perovskite-type SrTiO3 in which zirconium replaces 6 of the titanium atoms in 8 formula units, one quasi-random cell, stress-free, space group P21, pseudocubic axes a ≤ b ≤ c, single domain at 0 K and fixed strain by DFT (PBEsol) (remark: the same calculation in r2SCAN+rVV10 missed its lab check; the cell is polar, so this may be a frozen ferroelectric's response; omits the quantum motion that keeps real SrTiO3 non-polar) => mean static relative permittivity 51.5, zero-frequency relative permittivity along a 62.1, static relative permittivity along the b axis 54.0, c-axis static κ 38.4
polar o-ZrO2 with 6.25% of the cations replaced by Ti, (111) film at +2% biaxial strain, one quasi-random Zr30Ti2O64 cell by DFT (PBEsol) (remark: not checked against measurements) => mean strain-clamped static permittivity, electronic plus ionic 31.9, through-thickness static dielectric constant at fixed strain 30.9, ⟨ε∞⟩ 5.60, static relative permittivity εr along the long axis a at constant strain 25.1, static dielectric tensor component ε22 at constant strain 34.7, ε33^S (static, polar axis c) 36.0
charge-compensated Ca-doped tetragonal HfO2 (P42/nmc) with Ca on 6.25% of cation sites and vacancies on 3.12% of O sites, clamped to the polar phase's (111) plane at 0% biaxial strain, in its own lowest orientation, one quasi-random Hf30Ca2O62 cell by r2SCAN meta-GGA (remark: the same calculation in r2SCAN+rVV10 missed its lab check; the tetragonal cell is distorted, and is tetragonal only on average) => mean strain-clamped static permittivity, electronic plus ionic 27.5, out-of-plane static dielectric constant (constant strain, fourfold axis ~55° from the surface normal) 27.2, minimum principal static dielectric constant (clamped, constant strain) 23.5, intermediate principal static dielectric constant (strain-clamped) 27.7, largest eigenvalue of the static dielectric tensor at fixed strain 31.2
perovskite-phase CaTiO3 with 1 scandium and 1 niobium co-substituted for titanium in every 8 formula units, lowest arrangement found, stress-free, space group P1, pseudocubic axes a ≤ b ≤ c, single domain at 0 K and fixed strain by DFT (PBEsol) (remark: the same calculation in r2SCAN+rVV10 missed its lab check; the cell is polar, so this may be a frozen ferroelectric's response; r2SCAN+rVV10 overestimates undoped CaTiO3's permittivity) => mean static relative permittivity 212, zero-frequency relative permittivity along a 260, static relative permittivity along the b axis 251, c-axis static κ 125
Hf-substituted anatase TiO2 (5 Hf on Ti sites per 8 formula units), one quasi-random cell, stress-free, space group P2, the ideal anatase cell's axes a ≤ b, single domain at 0 K and fixed strain by DFT-LDA (remark: the same calculation in r2SCAN+rVV10 missed its lab check) => mean static relative permittivity 20.2, zero-frequency relative permittivity along a 22.1, static relative permittivity along the b axis 22.1, c-axis static κ 16.3
t-phase (P42/nmc) HfO2 with Al and Si dopants on 12.5% and 6.25% of the cation sites and compensating vacancies on 3.12% of the O sublattice, stress-free, one quasi-random Hf26Al4Si2O62 cell by DFT (PBEsol) (remark: the same calculation in r2SCAN+rVV10 missed its lab check; the tetragonal cell is distorted, and is tetragonal only on average) => mean strain-clamped static permittivity, electronic plus ionic 27.1, minimum principal static dielectric constant (clamped, constant strain) 19.0, intermediate principal static dielectric constant (strain-clamped) 26.5, largest eigenvalue of the static dielectric tensor at fixed strain 35.9
TiO2 (anatase, 12 f.u.) with 2 of the Ti sites occupied by Al and 1 of the O sites vacant, one quasi-random cell, stress-free, space group P1, the ideal anatase cell's axes a ≤ b, single domain at 0 K and fixed strain by r2SCAN+rVV10 with PBEsol's Born charges and ε∞ (remark: this method missed its lab check) => mean static relative permittivity 30.3, zero-frequency relative permittivity along a 31.0, static relative permittivity along the b axis 39.4, c-axis static κ 20.6
polar orthorhombic (Pca21) ZrO2 with Al on 6.25% of the cation sites, Ga on 6.25% of the cation sites and compensating vacancies on 3.12% of the O sites, stress-free, one quasi-random Zr28Al2Ga2O62 cell by r2SCAN meta-GGA (remark: the polar phase is strongly distorted) => mean strain-clamped static permittivity, electronic plus ionic 27.7, static relative permittivity εr along the long axis a at constant strain 20.8, static dielectric tensor component ε22 at constant strain 28.9, ε33^S (static, polar axis c) 33.5
monoclinic (P21/c) ZrO2 with Gd on 12.5% of the cation sites and Nb on 12.5% of the cation sites, stress-free, one quasi-random Zr24Gd4Nb4O64 cell by r2SCAN+rVV10 => mean strain-clamped static permittivity, electronic plus ionic 21.8, minimum principal static dielectric constant (clamped, constant strain) 17.1, intermediate principal static dielectric constant (strain-clamped) 23.2, largest eigenvalue of the static dielectric tensor at fixed strain 25.1
rutile-structured TiO2 with 1 zinc substituted for titanium and 1 missing oxygen atom per 12 formula units, lowest arrangement found, stress-free, space group Pm, the ideal rutile cell's axes a ≤ b, single domain at 0 K and fixed strain by DFT-LDA (remark: the same calculation in r2SCAN+rVV10 missed its lab check; a very soft mode makes the permittivity uncertain along one axis; the cell is polar, so this may be a frozen ferroelectric's response; undoped rutile TiO2 comes out much too soft) => mean static relative permittivity 161, zero-frequency relative permittivity along a 103, static relative permittivity along the b axis 103, c-axis static κ 278
m-phase HfO2 (P21/c) containing silicon at 3.12% and tin at 3.12% of all cations, stress-free, one quasi-random Hf30SiSnO64 cell by HSE06 hybrid DFT => mean strain-clamped static permittivity, electronic plus ionic 16.9, minimum principal static dielectric constant (clamped, constant strain) 14.3, intermediate principal static dielectric constant (strain-clamped) 17.1, largest eigenvalue of the static dielectric tensor at fixed strain 19.3
monoclinic (P21/c) Hf0.5Zr0.5O2 with Sn on 37.5% of the cation sites, stress-free, one quasi-random Sn12Hf10Zr10O64 cell by DFT-LDA (remark: the monoclinic phase is strongly distorted) => mean strain-clamped static permittivity, electronic plus ionic 19.8, minimum principal static dielectric constant (clamped, constant strain) 14.7, intermediate principal static dielectric constant (strain-clamped) 19.2, largest eigenvalue of the static dielectric tensor at fixed strain 25.5
tetragonal (P42/nmc) Hf0.5Zr0.5O2 doped with Y on 6.25% of the cation sites, with compensating vacancies on 1.56% and uncompensated vacancies on 3.12% of the O sites, stress-free, one quasi-random Hf15Zr15Y2O61 cell by HSE06 hybrid DFT (remark: the same calculation in r2SCAN+rVV10 missed its lab check) => mean strain-clamped static permittivity, electronic plus ionic 40.4, minimum principal static dielectric constant (clamped, constant strain) 21.2, intermediate principal static dielectric constant (strain-clamped) 48.8, largest eigenvalue of the static dielectric tensor at fixed strain 51.4
perovskite-type CaTiO3 in which hafnium replaces 3 of the titanium atoms in 8 formula units, one quasi-random cell, stress-free, space group P1, pseudocubic axes a ≤ b ≤ c, single domain at 0 K and fixed strain by r2SCAN+rVV10 with PBEsol's Born charges and ε∞ (remark: this method missed its lab check; the cell is polar, so this may be a frozen ferroelectric's response; r2SCAN+rVV10 overestimates undoped CaTiO3's permittivity) => mean static relative permittivity 71.0, zero-frequency relative permittivity along a 76.5, static relative permittivity along the b axis 43.7, c-axis static κ 92.8
P21/c ZrO2 co-doped with 6.25% Y and 3.12% Ce on the cation sublattice, charge-compensated by vacancies on 1.56% of O sites, stress-free, one quasi-random Zr29Y2CeO63 cell by HSE06 hybrid DFT => mean strain-clamped static permittivity, electronic plus ionic 19.8, minimum principal static dielectric constant (clamped, constant strain) 17.1, intermediate principal static dielectric constant (strain-clamped) 20.4, largest eigenvalue of the static dielectric tensor at fixed strain 21.8
P21/c Hf0.5Zr0.5O2 with 6.25% of the cations replaced by Al, charge-balanced by O vacancies at 1.56% site concentration, clamped to the polar phase's (001) plane at +2% biaxial strain, in its own lowest orientation, one quasi-random Hf15Zr15Al2O63 cell by r2SCAN meta-GGA (remark: not checked against measurements) => mean strain-clamped static permittivity, electronic plus ionic 18.4, static out-of-plane κ at fixed strain, long and twofold axes in the film plane 20.7, ⟨ε∞⟩ 4.57, minimum principal static dielectric constant (clamped, constant strain) 15.7, intermediate principal static dielectric constant (strain-clamped) 18.6, largest eigenvalue of the static dielectric tensor at fixed strain 21.0
monoclinic (P21/c) Hf0.5Zr0.5O2 with Y on 6.25% of the cation sites, Ge on 3.12% of the cation sites and compensating vacancies on 1.56% of the O sites, stress-free, one quasi-random Zr15Hf14Y2GeO63 cell by HSE06 hybrid DFT => mean strain-clamped static permittivity, electronic plus ionic 18.0, minimum principal static dielectric constant (clamped, constant strain) 15.5, intermediate principal static dielectric constant (strain-clamped) 18.5, largest eigenvalue of the static dielectric tensor at fixed strain 20.0
charge-compensated Tm-doped tetragonal HfO2 (P42/nmc) with Tm on 12.5% of cation sites and vacancies on 3.12% of O sites, stress-free, one quasi-random Hf28Tm4O62 cell by DFT-LDA (remark: the same calculation in r2SCAN+rVV10 missed its lab check; the tetragonal cell is distorted, and is tetragonal only on average; the cell is held, and may deform if free; nearer to cubic than to tetragonal) => mean strain-clamped static permittivity, electronic plus ionic 29.7, minimum principal static dielectric constant (clamped, constant strain) 24.5, intermediate principal static dielectric constant (strain-clamped) 27.6, largest eigenvalue of the static dielectric tensor at fixed strain 36.9
Hf0.5Zr0.5O2:Be (Pca2₁, 3.12% cation-site substitution, 1.56% of O sites vacant for charge balance), stress-free, one quasi-random Zr16Hf15BeO63 cell by DFT (PBEsol) => mean strain-clamped static permittivity, electronic plus ionic 23.9, static relative permittivity εr along the long axis a at constant strain 20.7, static dielectric tensor component ε22 at constant strain 26.0, ε33^S (static, polar axis c) 25.0
8-formula-unit CaTiO3 perovskite supercell with 2 La substituted for Ca and 2 Ga for Ti, one quasi-random cell, stress-free, space group Pm, pseudocubic axes a ≤ b ≤ c, single domain at 0 K and fixed strain by DFT (PBEsol) (remark: the same calculation in r2SCAN+rVV10 missed its lab check; the perovskite cell's tilts and polarity may come from its cation order; a very soft mode makes the permittivity uncertain along one axis; functionals disagree over twofold along one direction; the cell is polar, so this may be a frozen ferroelectric's response; r2SCAN+rVV10 overestimates undoped CaTiO3's permittivity) => mean static relative permittivity 272, zero-frequency relative permittivity along a 344, static relative permittivity along the b axis 371, c-axis static κ 101
anatase TiO2 with 1 Ba for Ti and 2 Ta for Ti in 8 formula units, lowest arrangement found, stress-free, space group P2, the ideal anatase cell's axes a ≤ b, single domain at 0 K and fixed strain by DFT (PBEsol) (remark: the same calculation in r2SCAN+rVV10 missed its lab check) => mean static relative permittivity 33.5, zero-frequency relative permittivity along a 38.2, static relative permittivity along the b axis 38.2, c-axis static κ 24.1
perovskite-type SrTiO3 in which zirconium replaces 1 of the titanium atoms in 8 formula units, stress-free, space group R3, pseudocubic axes a ≤ b ≤ c, single domain at 0 K and fixed strain by DFT-LDA (remark: the same calculation in r2SCAN+rVV10 missed its lab check; the cell is polar, so this may be a frozen ferroelectric's response; omits the quantum motion that keeps real SrTiO3 non-polar) => mean static relative permittivity 110, zero-frequency relative permittivity along a 110, static relative permittivity along the b axis 110, c-axis static κ 110
TiO2 (anatase, 8 f.u.) with 2 of the Ti sites occupied by Al and 1 of the O sites vacant, lowest arrangement found, (001) film at 0% biaxial strain, space group P-1, the ideal anatase cell's axes a ≤ b, single domain at 0 K and fixed strain by DFT-LDA (remark: the same calculation in r2SCAN+rVV10 missed its lab check; the anatase cell is partly reconstructed; its symmetry isn't settled) => mean static relative permittivity 18.7, static dielectric constant εs normal to the film plane 18.5, zero-frequency relative permittivity along a 16.8, static relative permittivity along the b axis 20.7, c-axis static κ 18.4
anatase TiO2 with 1 P for Ti and 1 N for O in 8 formula units, lowest arrangement found, stress-free, space group P1, the ideal anatase cell's axes a ≤ b, single domain at 0 K and fixed strain by DFT (PBEsol) (remark: the same calculation in r2SCAN+rVV10 missed its lab check; the cell is polar, so this may be a frozen ferroelectric's response) => mean static relative permittivity 42.3, zero-frequency relative permittivity along a 51.6, static relative permittivity along the b axis 52.5, c-axis static κ 22.7
m-phase HfO2 (P21/c) containing lanthanum at 6.25% and niobium at 6.25% of all cations, stress-free, one quasi-random Hf28La2Nb2O64 cell by r2SCAN+rVV10 => mean strain-clamped static permittivity, electronic plus ionic 19.3, minimum principal static dielectric constant (clamped, constant strain) 15.5, intermediate principal static dielectric constant (strain-clamped) 20.4, largest eigenvalue of the static dielectric tensor at fixed strain 22.1
monoclinic P21/c Hf0.5Zr0.5O2 doped with 6.25% Ge on the cation sites, stress-free, one quasi-random Hf15Zr15Ge2O64 cell by DFT (PBEsol) => mean strain-clamped static permittivity, electronic plus ionic 19.4, minimum principal static dielectric constant (clamped, constant strain) 16.3, intermediate principal static dielectric constant (strain-clamped) 19.9, largest eigenvalue of the static dielectric tensor at fixed strain 22.0
perovskite CaTiO3 with 2 Zr for Ti in 8 formula units, one quasi-random cell, stress-free, space group P21, pseudocubic axes a ≤ b ≤ c, single domain at 0 K and fixed strain by r2SCAN+rVV10 with PBEsol's Born charges and ε∞ (remark: this method missed its lab check; a very soft mode makes the permittivity uncertain along one axis; functionals give different space groups; r2SCAN+rVV10 overestimates undoped CaTiO3's permittivity) => mean static relative permittivity 230, zero-frequency relative permittivity along a 500, static relative permittivity along the b axis 105, c-axis static κ 82.3
polar orthorhombic (Pca21) Hf0.5Zr0.5O2, (001) film at -2% biaxial strain, one quasi-random Hf16Zr16O64 cell by DFT-LDA (remark: not checked against measurements) => mean strain-clamped static permittivity, electronic plus ionic 21.4, through-thickness static dielectric constant at fixed strain 22.4, ⟨ε∞⟩ 5.34, static relative permittivity εr along the long axis a at constant strain 18.9, static dielectric tensor component ε22 at constant strain 23.0, ε33^S (static, polar axis c) 22.4
monoclinic (P21/c) Hf0.5Zr0.5O2 with Y on 6.25% of the cation sites and compensating vacancies on 1.56% of the O sites, clamped to the polar phase's (111) plane at +3% biaxial strain, in its own lowest orientation, one quasi-random Hf15Zr15Y2O63 cell by r2SCAN+rVV10 (remark: not checked against measurements) => mean strain-clamped static permittivity, electronic plus ionic 19.4, out-of-plane static dielectric constant (constant strain, long axis ~55° and twofold axis ~55° from the film normal, normal inside the obtuse angle) 19.4, ⟨ε∞⟩ 4.75, minimum principal static dielectric constant (clamped, constant strain) 16.4, intermediate principal static dielectric constant (strain-clamped) 20.2, largest eigenvalue of the static dielectric tensor at fixed strain 21.7
P21/c ZrO2 with 6.25% of the cations replaced by Sr, charge-balanced by O vacancies at 3.12% site concentration, clamped to the polar phase's (001) plane at -2% biaxial strain, in its own lowest orientation, one quasi-random Zr30Sr2O62 cell by r2SCAN meta-GGA (remark: not checked against measurements) => mean strain-clamped static permittivity, electronic plus ionic 20.2, clamped out-of-plane static dielectric constant with the long axis normal to the film and the 2-fold axis in-plane 17.3, ⟨ε∞⟩ 4.75, minimum principal static dielectric constant (clamped, constant strain) 17.3, intermediate principal static dielectric constant (strain-clamped) 20.6, largest eigenvalue of the static dielectric tensor at fixed strain 22.7
monoclinic (P21/c) ZrO2 with Sc on 3.12% of cation sites and F on 1.56% of anion sites, stress-free, one quasi-random Zr31ScO63F cell by r2SCAN meta-GGA => mean strain-clamped static permittivity, electronic plus ionic 19.8, minimum principal static dielectric constant (clamped, constant strain) 16.5, intermediate principal static dielectric constant (strain-clamped) 20.7, largest eigenvalue of the static dielectric tensor at fixed strain 22.3
anatase TiO2, (101) film at -2% biaxial strain, space group C2/m, the ideal anatase cell's axes, single domain at 0 K and fixed strain by r2SCAN+rVV10 with PBEsol's Born charges and ε∞ (remark: this method missed its lab check) => mean static relative permittivity 43.7, static dielectric constant εs normal to the film plane 63.2, zero-frequency relative permittivity along a 63.2, static relative permittivity along the b axis 41.9, c-axis static κ 26.1